crystal, symmetry, system, functional, remark, result
α-cristobalite SiO₂ (101) with silanol number αOH = 4.9 nm⁻² (single silanols), -, "C atom (in C3H10N, which has no bond to the surface; bonded to 3 H and N) of reacted HNEtMe (turned into C3H10N (with H from the slab, with no bond to the surface)), θ = 0.61 nm⁻²", HSE06 ΔSCF on r2SCAN+rVV10 geometries, not checked against measurements; other products may be lower, core-level C 1s binding-energy shift (relative to C bonded to 3 H and N in gaseous HNEtMe) 1.17 eV
amorphous Ga2O3, -, "O atom (bonded to 3 Ga at 1.87 to 1.96 Å), defect-free, quenched sample 2", r2SCAN with semicore states, such values missed their lab check; a learned potential made the glass, ¹⁷O quadrupolar coupling constant C_Q 5.57 MHz
InGaZnO₄, "P2/m, #10", "Ag at the Ga position, Ga and Zn ordered in rows, charge +1, spin 1/2, about Cs symmetry, nucleus: O with 1 Ga at 1.86 Å, 1 Ag at 2.00 Å and 1 Zn at 2.02 Å, 3.48 Å from the atom with the most spin, mean of 2 alike", hybrid DFT (HSE06), -, isotropic hyperfine interaction with the oxygen-17 nucleus -2.95 MHz; b(¹⁷O) in A∥ = a + 2b -10.5 MHz; spin-up minus spin-down electron count in the atom's Voronoi cell 0.055 electrons; s-orbital spin population in the atom's PAW sphere 0.001 electrons; PAW-sphere p spin population of the atom 0.048 electrons
CaF2-type NiSi₂, -, S at the Si position, RPBE, not checked against measurements, "V_rel 3.6 Å^3; biaxial strain coefficient of the formation energy, (001) plane, tensile strain positive -18 meV/%; strain coefficient of the formation energy for uniaxial stress along [100], tension positive -5 meV/%"
HfO₂, "Pca2₁, #29", "N at the O position, charge 0, spin 1/2, on the O site with 3 Hf at a mean 2.10 Å, about C1 symmetry, nucleus: O with 3 Hf at 2.03 to 2.14 Å, 2.81 Å from the atom with the most spin", hybrid DFT (HSE06), the electron may be partly the host's own, ¹⁷O principal hyperfine coupling constant (smallest in magnitude) -5.34 MHz; ¹⁷O HFC principal value Aii (second largest in magnitude) -5.44 MHz; largest-magnitude principal value of the ¹⁷O hyperfine tensor -17.4 MHz; core spin-polarisation contribution to A_iso(¹⁷O) 3.05 MHz
"Ru(0001), with a quarter layer of O in hcp hollows (2×2)", -, "Al atom (bonded to 3 C, and to O of the surface) of intact adsorbed AlEt3, coverage 0.99 per nm²", RPBE ΔSCF on r2SCAN+rVV10 geometries, "its lab check passed, but had no case like this; its calibration, in a metal, may not carry over", "EB(Al 2p3/2) (EF = 0, calibrated to one experimental line) 71.87 eV"
diamond cubic Si, Fd-3m, "Zn on Si's site next to Zn on Si's site, charge 0, spin 1, about D3d symmetry", DD-PBE0 on HSE06 geometries, the ground state is unsure; probably depends on the cell's size, N↑ − N↓ summed over all Si atoms 1.79 electrons; N↑ − N↓ summed over all Zn atoms 0.20 electrons
Σ5 (430)/(100)[001] asymmetric tilt grain boundary in diamond-cubic Ge, -, -, DFT (r2SCAN), -, closest Ge-Ge contact distance 2.41 Å
interstitial H near the interface of amorphous Al2O3 on amorphous InGaZn4O7, -, "1.1 Å into the amorphous Al2O3 from interface 1, bonded to 1 O at charge +1, bonded to 1 Ga + 1 Zn at charge -1", hybrid DFT (HSE06), one site in one model; one charge is only metastable; its depth differs with its charge; this method missed its lab check, "E(+1/-1) − EV, with EV of amorphous InGaZn₄O₇ 3.62 eV; EC − Et (+1/-1, a-InGaZn₄O₇) -1.15 eV; E(+1/-1) − EV, with EV of amorphous Al₂O₃ 3.53 eV; EC − Et (+1/-1, a-Al₂O₃) 1.90 eV"
Ta, "Im3̄m, #229", "He interstitial at the (112) coherent twin boundary, translated along the interface relative to the ideal geometry", RPBE on r2SCAN geometries, not checked against measurements; may not be converged with the cell's size, segregation energy at the lowest-energy site in the fault (negative = bound) 0.018 eV
bare Mo(110) substrate, -, "ordered monolayer of the amine C10H6F17N (R-NH2 → RNH2*, R = 1H,1H,2H,2H-perfluorodecyl)", r2SCAN+rVV10 on rev-vdW-DF2 geometries, this kind of calculation missed its lab check, "grafting density σ with minimum energy per molecule (σ = 2.38, 2.86 or 3.58) 2.38 molecules/nm²"
gas-phase reaction PH2(tBu) + NH3 → PH2(NH2) + isobutane, -, -, transition-state theory on PBE0-D3(BJ), not checked against measurements; the barrier from the reactants' complex may be much higher, common logarithm of the pseudo-unimolecular rate constant in s⁻¹ at 200 °C with the co-reactant at 100 Pa -27.2; common logarithm of the pseudo-unimolecular rate constant in s⁻¹ at 300 °C with the co-reactant at 100 Pa -22.0; common logarithm of the pseudo-unimolecular rate constant in s⁻¹ at 400 °C with the co-reactant at 100 Pa -18.3
the gas-phase reaction As(OEt)3 + NH3 → As(NH2)(OEt)2 + EtOH, -, -, transition-state theory on ωB97M(2)//PBE0-D3(BJ), not checked against measurements; the barrier from the reactants' complex may be much higher, common logarithm of the pseudo-unimolecular rate constant in s⁻¹ at 200 °C with the co-reactant at 100 Pa -9.1; common logarithm of the pseudo-unimolecular rate constant in s⁻¹ at 300 °C with the co-reactant at 100 Pa -7.1; common logarithm of the pseudo-unimolecular rate constant in s⁻¹ at 400 °C with the co-reactant at 100 Pa -5.8
CH2CNH adsorbed on Ni/Si-terminated NiSi(111), -, -, r2SCAN+rVV10//rev-vdW-DF2, the same calculation in rev-vdW-DF2 missed its lab check on binding energies, free energy of adsorption with harmonic vibrational contributions at 200 °C and 10 Pa -1.50 eV; free energy of adsorption with harmonic vibrational contributions at 300 °C and 10 Pa -1.20 eV; free energy of adsorption with harmonic vibrational contributions at 400 °C and 10 Pa -0.91 eV
aqueous [Cd(C6H4N3)(H2O)5]⁺, -, "octahedral, singlet, ligand bound by 1 ring N; ligand, in any protonation state: benzotriazole", ωB97M-V/SMD//B3LYP-D4 with no outer waters, -, highest occupied molecular orbital (HOMO) energy -8.557 eV; energy of the lowest unoccupied molecular orbital (which may be diffuse) 0.382 eV; implicit-solvent free energy of solvation -393.0 kJ mol⁻¹; electric dipole moment with respect to the center of mass 21.16 D
MoOCl₄ on Mo/N-terminated β-Mo₂N(001), -, -, rev-vdW-DF2, "some starts fell apart, so it may be short-lived", ZPE change on adsorption 0.03 eV; net QTAIM charge on the adsorbate -1.47 e; ΔΦ (after minus before adsorption) at one adsorbate per 1.08 nm² 1.40 eV; harmonic ν_max of the adsorbate 670 cm⁻¹